First-principles data

r2SCAN shifted to the HSE06 gap predicts that Rb2Se2O7 (C2/c, no. 15) has a n(0) of 1.63, an ε_inf of 2.66, a refractive index n (λ = 589 nm) of 1.65, a birefringence in the long-wavelength limit of 0.013, a double refraction for 589 nm light of 0.013 and an Abbe number of 49. r2SCAN shifted to the HSE06 gap gives NpCuSr2S5 (Cmc21, no. 36) a n(0) of 3.14, an ε_inf of 9.84, a refractive index n (λ = 589 nm) of 2.40, a birefringence in the long-wavelength limit of 0.373, a double refraction for 589 nm light of 0.100 and a direct absorption onset at α = 1 μm⁻¹ of 0.79 eV. Experiment gives TiO2 (anatase, I41/amd) a refractive index of 2.54 (at 550 nm, mean over crystal directions). Experiment gives TiO2 (phase not stated) a size of the birefringence of 0.287 (single crystal). Experiment gives TiO2 (rutile, P42/mnm) an electronic permittivity of 7.37 (weighted mean over directions). r2SCAN shifted to the HSE06 gap gives TiO2 (Pnma, no. 62) a n(0) of 1.92, an ε_inf of 3.68, a refractive index n (λ = 589 nm) of 1.97, a birefringence in the long-wavelength limit of 0.043, a double refraction for 589 nm light of 0.047 and an Abbe number of 23. r2SCAN shifted to the HSE06 gap predicts that In2CrNpO8 (Cmmm) has a n(0) of 2.25, an ε_inf of 5.05, a refractive index n (λ = 589 nm) of 2.35, a birefringence in the long-wavelength limit of 0.332, a double refraction for 589 nm light of 0.411 and a direct absorption onset at α = 1 μm⁻¹ of 2.98 eV. r2SCAN+rVV10 shifted to the HSE06 gap predicts that NpLiRbS3 (Cmcm, no. 63) has a n(0) of 2.17, an ε_inf of 4.72, a refractive index n (λ = 589 nm) of 2.28, a birefringence in the long-wavelength limit of 0.205, a double refraction for 589 nm light of 0.253 and an Abbe number of 12. r2SCAN+rVV10 shifted to the HSE06 gap gives AlPSe4 (C2/c, no. 15) a n(0) of 2.33, an ε_inf of 5.45, a refractive index n (λ = 589 nm) of 2.48, a birefringence in the long-wavelength limit of 0.233, a double refraction for 589 nm light of 0.259 and a direct absorption onset at α = 1 μm⁻¹ of 2.67 eV. r2SCAN+U shifted to the HSE06 gap predicts that NaCrS2O8 (C2/m, no. 12) has a n(0) of 1.67, an ε_inf of 2.80, a refractive index n (λ = 589 nm) of 1.69, a birefringence in the long-wavelength limit of 0.017, a double refraction for 589 nm light of 0.018 and an Abbe number of 46. r2SCAN shifted to the HSE06 gap gives NaLiGe2F6 (C2/c) a n(0) of 1.55, an ε_inf of 2.39, a refractive index n (λ = 589 nm) of 1.57, a birefringence in the long-wavelength limit of 0.083, a double refraction for 589 nm light of 0.100 and an Abbe number of 28. r2SCAN+rVV10 shifted to the HSE06 gap predicts that ThGdKTe6 (Amm2, no. 38) has a n(0) of 3.16, an ε_inf of 10.0, a refractive index n (λ = 589 nm) of 3.25, a birefringence in the long-wavelength limit of 1.202, a double refraction for 589 nm light of 1.038 and a direct absorption onset at α = 1 μm⁻¹ of 1.10 eV. r2SCAN+rVV10 shifted to the HSE06 gap gives BiCa2Ba2PO (I4mm, no. 107) a n(0) of 2.84, an ε_inf of 8.09, a refractive index n (λ = 589 nm) of 3.09, a birefringence in the long-wavelength limit of 0.232, a double refraction for 589 nm light of 0.035 and a direct absorption onset at α = 1 μm⁻¹ of 0.88 eV. r2SCAN shifted to the HSE06 gap predicts that Pb2Cs3F7 (I4/mmm, no. 139) has a n(0) of 1.65, an ε_inf of 2.72, a refractive index n (λ = 589 nm) of 1.68, a birefringence in the long-wavelength limit of 0.004, a double refraction for 589 nm light of 0.008 and an Abbe number of 29. r2SCAN shifted to the HSE06 gap gives TiSc2CaO6 (R3, no. 146) a n(0) of 2.03, an ε_inf of 4.14, a refractive index n (λ = 589 nm) of 2.08, a birefringence in the long-wavelength limit of 0.059, a double refraction for 589 nm light of 0.064 and an Abbe number of 32. r2SCAN shifted to the HSE06 gap gives FrYB4H16 (I41/a, no. 88) a n(0) of 1.57, an ε_inf of 2.46, a refractive index n (λ = 589 nm) of 1.59, a birefringence in the long-wavelength limit of 0.008, a double refraction for 589 nm light of 0.008 and an Abbe number of 45. r2SCAN+rVV10 shifted to the HSE06 gap gives (H3O)2MgZr2(SO4)6·2H2O (P1, no. 1) a n(0) of 1.62, an ε_inf of 2.62, a refractive index n (λ = 589 nm) of 1.63, a birefringence in the long-wavelength limit of 0.040, a double refraction for 589 nm light of 0.042 and an Abbe number of 56. r2SCAN+rVV10 shifted to the HSE06 gap predicts that CdTl2Cl4 (Pbam, no. 55) has a n(0) of 2.02, an ε_inf of 4.08, a refractive index n (λ = 589 nm) of 2.09, a birefringence in the long-wavelength limit of 0.042, a double refraction for 589 nm light of 0.047 and an Abbe number of 21. r2SCAN+rVV10 shifted to the HSE06 gap gives Mg2NaRbSb2 (P4mm, no. 99) a n(0) of 2.79, an ε_inf of 7.79, a refractive index n (λ = 589 nm) of 3.34, a birefringence in the long-wavelength limit of 0.050, a double refraction for 589 nm light of 0.087 and a direct absorption onset at α = 1 μm⁻¹ of 1.61 eV. r2SCAN+rVV10 shifted to the HSE06 gap predicts that Cs3OBr (P63/mmc) has a n(0) of 1.80, an ε_inf of 3.25, a refractive index n (λ = 589 nm) of 1.86, a birefringence in the long-wavelength limit of 0.016, a double refraction for 589 nm light of 0.024 and an Abbe number of 20. r2SCAN+rVV10 shifted to the HSE06 gap gives CuRb2GeCl5 (Cmc21, no. 36) a n(0) of 1.83, an ε_inf of 3.35, a refractive index n (λ = 589 nm) of 1.87, a birefringence in the long-wavelength limit of 0.086, a double refraction for 589 nm light of 0.098 and an Abbe number of 26. r2SCAN+rVV10 shifted to the HSE06 gap gives C15H17ClO (P21, no. 4) a n(0) of 1.77, an ε_inf of 3.13, a refractive index n (λ = 589 nm) of 1.83, a birefringence in the long-wavelength limit of 0.315, a double refraction for 589 nm light of 0.402 and an Abbe number of 15. r2SCAN shifted to the HSE06 gap predicts that TaInO4 (Cmmm, no. 65) has a n(0) of 2.07, an ε_inf of 4.27, a refractive index n (λ = 589 nm) of 2.11, a birefringence in the long-wavelength limit of 0.197, a double refraction for 589 nm light of 0.211 and an Abbe number of 33. r2SCAN+rVV10 shifted to the HSE06 gap predicts that K2Sc2UTe6 (C2/m) has a n(0) of 2.59, an ε_inf of 6.70, a refractive index n (λ = 589 nm) of 3.05, a birefringence in the long-wavelength limit of 0.349, a double refraction for 589 nm light of 0.739 and a direct absorption onset at α = 1 μm⁻¹ of 1.73 eV. r2SCAN+U shifted to the HSE06 gap gives VNb3Mn2O12 (Pc, no. 7) a n(0) of 2.39, an ε_inf of 5.72, a refractive index n (λ = 589 nm) of 2.61, a birefringence in the long-wavelength limit of 0.158, a double refraction for 589 nm light of 0.227 and a direct absorption onset at α = 1 μm⁻¹ of 2.31 eV. r2SCAN+rVV10 shifted to the HSE06 gap predicts that K4OIBr (I4mm, no. 107) has a n(0) of 1.66, an ε_inf of 2.75, a refractive index n (λ = 589 nm) of 1.70, a birefringence in the long-wavelength limit of 0.016, a double refraction for 589 nm light of 0.015 and a direct absorption onset at α = 1 μm⁻¹ of 2.80 eV. r2SCAN shifted to the HSE06 gap gives UY6O12 (R-3, no. 148) a n(0) of 1.95, an ε_inf of 3.82, a refractive index n (λ = 589 nm) of 1.99, a birefringence in the long-wavelength limit of 0.049, a double refraction for 589 nm light of 0.052 and an Abbe number of 38. r2SCAN+rVV10 shifted to the HSE06 gap predicts that ScTeI (Pmmn) has a n(0) of 2.73, an ε_inf of 7.46, a refractive index n (λ = 589 nm) of 3.31, a birefringence in the long-wavelength limit of 0.332, a double refraction for 589 nm light of 0.681 and a direct absorption onset at α = 1 μm⁻¹ of 1.90 eV. r2SCAN shifted to the HSE06 gap gives Cu6NbVSe8 (P-42m) a n(0) of 2.76, an ε_inf of 7.62, a refractive index n (λ = 589 nm) of 3.23, a birefringence in the long-wavelength limit of 0.003, a double refraction for 589 nm light of 0.017 and a direct absorption onset at α = 1 μm⁻¹ of 2.29 eV. r2SCAN+U shifted to the HSE06 gap gives Ti4Y3O12 (Pnma, no. 62) a n(0) of 2.33, an ε_inf of 5.41, a birefringence in the long-wavelength limit of 0.307, a double refraction for 589 nm light of 0.501, a direct absorption onset at α = 1 μm⁻¹ of 1.63 eV and a calculated onset energy in excess of the band gap Eg of 0.06 eV. r2SCAN shifted to the HSE06 gap predicts that Cu2LiF4 (P21/m, no. 11) has a n(0) of 3.25, an ε_inf of 10.6, a birefringence in the long-wavelength limit of 3.165, a double refraction for 589 nm light of 1.555, a direct absorption onset at α = 1 μm⁻¹ of 0.68 eV and a calculated onset energy in excess of the band gap Eg of 0.00 eV. r2SCAN shifted to the HSE06 gap predicts that Cm2(CN2)3 (C2/m, no. 12) has a n(0) of 2.16, an ε_inf of 4.65, a refractive index n (λ = 589 nm) of 2.23, a birefringence in the long-wavelength limit of 0.730, a double refraction for 589 nm light of 0.820 and an Abbe number of 20. r2SCAN+rVV10 shifted to the HSE06 gap predicts that BiLaS3 (P21/m, no. 11) has a n(0) of 3.00, an ε_inf of 9.00, a refractive index n (λ = 589 nm) of 3.46, a birefringence in the long-wavelength limit of 0.084, a double refraction for 589 nm light of 0.143 and a direct absorption onset at α = 1 μm⁻¹ of 2.05 eV. r2SCAN shifted to the HSE06 gap predicts that Mg2BaN2 (P-3m1, no. 164) has a n(0) of 2.38, an ε_inf of 5.67, a refractive index n (λ = 589 nm) of 2.67, a birefringence in the long-wavelength limit of 0.108, a double refraction for 589 nm light of 0.173 and a direct absorption onset at α = 1 μm⁻¹ of 2.30 eV. r2SCAN+rVV10 shifted to the HSE06 gap predicts that Cs2GeSe3 (C2/m) has a n(0) of 2.08, an ε_inf of 4.33, a refractive index n (λ = 589 nm) of 2.19, a birefringence in the long-wavelength limit of 0.143, a double refraction for 589 nm light of 0.176 and an Abbe number of 12.